- fluorinated bixbyite In$_2$O$_3$(111) with a bridging fluorine density of 3.4 × 10¹⁴ cm⁻², surface F atom (bonded to 2 In; 0.3 Å below the surface's top heavy atom; one of 3 alike): r2SCAN+rVV10 smallest bond length d(F–In) 2.21 Å, largest bonded F–In distance 2.29 Å